Calculations on NaBaNb2O6 (P4/mmm) with DFT-r2SCAN yield a majority-minus-minority spin polarisation of the current of 0.00 %, a minimum plasma frequency over all directions of 3.69 eV, a ħω_p (largest principal component) of 3.80 eV, a ρλ of 21.7 10⁻¹⁶ Ω m², a ρλ along the best axis of 20.6 10⁻¹⁶ Ω m² and a ρλ along the worst axis of 22.2 10⁻¹⁶ Ω m².